According to r2SCAN, the (100) surface plane of Cr4Ru intermetallic (No. 87) (12.8 Å film) has a DOS within ~0.2 eV of EF of 1.031 states/eV per atom. At the PBEsol level, the (100) surface plane of nickel gallium antimonide Ni5Ga2Sb (No. 139) (9.3 Å film) (remark: doubtful: the average over energy may be far from the value at the Fermi level itself, and can even change the other way) shows a DOS within ~0.2 eV of EF of 0.627 states/eV per atom. According to HSE06, the (100) surface plane of LaAg2Sn2 intermetallic (No. 139) (4.5 Å film) (remark: doubtful) has a DOS within ~0.2 eV of EF of 0.284 states/eV per atom. At the BLYP level, a (100)-oriented film of lanthanum palladium gold germanide LaPdAuGe2 (about 9 Å thick (on the ordered crystal's own axes), with Ag for the outermost Au) shows a DOS within ~0.2 eV of EF of 0.622 states/eV per atom. At the PBEsol level, a (11-20)-oriented film of NiSn intermetallic (about 14 Å thick, with Sb for the outermost Sn) (remark: doubtful) shows a DOS within ~0.2 eV of EF of 0.627 states/eV per atom. At the r2SCAN+rVV10 level, the (101) surface plane of Y5RhPd4 intermetallic (No. 123) (13.5 Å film) shows a DOS within ~0.2 eV of EF of 0.523 states/eV per atom. At the LDA level, a (010)-oriented film of Mg2NiGa3 intermetallic (about 8 Å thick (on the ordered crystal's own axes), with Li for the outermost Mg) (remark: doubtful) shows a DOS within ~0.2 eV of EF of 0.374 states/eV per atom. According to vdW-DF2, the copper germanide Cu3Ge (No. 194) has a DOS within ~0.2 eV of EF of 0.270 states/eV per atom. At the SCAN+rVV10 level, the Cu2GeSeTe2 (100) surface (No. 44) (8.5 Å film) (remark: doubtful) shows a DOS within ~0.2 eV of EF of 0.292 states/eV per atom. At the r2SCAN level, GeSeTe (P21/m) shows a DOS within ~0.2 eV of EF of 0.040 states/eV per atom. At the HSE12s level, a (001)-oriented film of Mg2Pd2Ga3 intermetallic (about 12 Å thick (on the ordered crystal's own axes)) shows a DOS within ~0.2 eV of EF of 0.307 states/eV per atom. At the rev-vdW-DF2 level, the zirconium vanadium nitride Zr4VN4 (No. 87) shows a DOS within ~0.2 eV of EF of 0.415 states/eV per atom. According to PBEsol, a (100)-oriented film of calcium cobalt phosphide CaCo2P2 (about 8 Å thick (on the ordered crystal's own axes), with Mg for the outermost Ca) has a DOS within ~0.2 eV of EF of 0.765 states/eV per atom. At the r2SCAN level, the (110) surface of PdCu2Al (F-43m) (4.2 Å film) shows a DOS within ~0.2 eV of EF of 0.359 states/eV per atom. At the r2SCAN level, the CN3Nb3Zr (11-20) surface (No. 156) (6.1 Å film) shows a DOS within ~0.2 eV of EF of 0.584 states/eV per atom. At the LDA level, BaMg5Au2 intermetallic (No. 71) shows a DOS within ~0.2 eV of EF of 0.579 states/eV per atom.